## ordered AlP0.5As0.5 in #1, neutral H interstitial, 32-atom cell
DFT-PBEsol results
remark: doubtful: it relaxed to a cell whose proportions differ from the given one's by over 8%
total spin moment m_s of the cell: 0.639 Bohr magnetons
maximum spin magnetic moment on a single atom: 0.088 Bohr magnetons